formula & case & method & total spin population on the Al atoms [electrons] & total spin population on the C atoms [electrons] & total spin population on the O atoms [electrons] & total spin population on the Zr atoms [electrons] \\
\hline
alpha-Al$_2$O$_3$ & C–Zr complex (C$_{\mathrm{O}}$–Zr$_{\mathrm{Al}}$), 0 charge state, S = 1/2, symmetry close to C1 & HSE06 & 0.03 & 0.73 & 0.16 & 0.08 \\